Calculated properties

With HSE06-D3(BJ)//r2SCAN+rVV10 with a ωB97M-V cluster correction, we obtain for the etch step (*O)2SiF2 + HCl(g) → (*O)SiClF2 + *OH (HCl breaking the Si-O back bond; once the site has reacted with 1 HF) on amorphous SiO2 with 1.4 free OH per nm² (at the Si that starts bonded to F at 1.58, F at 1.58, O at 1.59 and O at 1.61 Å, whose 1.59 Å bond breaks, 1.45 nm² cell) (remark: not checked against measurements; one patch of a glass that a learned potential made; one site of one small amorphous model; the surface is metastable, as it has a lower form) a reactant adsorption energy (negative if bound) of -0.35 eV and a reaction energy from separated reactants to product of 0.22 eV.